DFT results

[DFT (r2SCAN)] rhombohedral BaTiO3 in R3m, Na on Ba's site: minimum Na–O interatomic distance in charge state +1 = 2.27 Å, sodium displacement from the lattice site in the +1 charge state = 0.31 Å
[hybrid DFT (HSE06)] LiNbO3-type TaLiO3, sodium at the tantalum position (Na_Ta) (remark: this charge state isn't settled): minimum Na–O interatomic distance in charge state +2 = 2.12 Å, sodium displacement from the lattice site in the +2 charge state = 0.62 Å